DFT results

We ran r2SCAN+rVV10 on the band of the Mo-O stretch of O bonded to Mo and Si (mixed with the Si-O stretch of O bonded to Mo and Si; one mode per cell) at the reacting site after the step O-MoCl4* + SiH4 → O-MoHCl3* + SiH3Cl (earlier: MoCl5 binds at O-H and loses Cl as HCl) on (101)-oriented alpha-cristobalite SiO2 with 4.9 Q3 Si-OH surface sites per nm² (cell area 1.6 nm²) (remark: not checked against measurements; noisy force constants; the product may have lower forms) and found that its infrared intensity (per cell, field normal to the surface) is 490 km/mol.